DFT results

formula; system; method; remark; initial-state part of the Hf 4f7/2 shift (relative to Hf bonded to 4 N in gaseous Hf(NEtMe)4) [eV]
(OH + H)/Si(100)-(2×1) (one pair per dimer, all OH on one side of the row); "Hf atom (in C12H33HfN4; bonded to 4 N, and to O of the surface) of reacted Hf(NEtMe)4 (turned into C12H33HfN4 (with H from the slab, on O)), adsorbed at an areal density of 0.42/nm²"; r2SCAN ΔSCF on r2SCAN+rVV10 geometries; "not checked against measurements; other products may be lower; less sure for a transition metal in a compound"; 0.92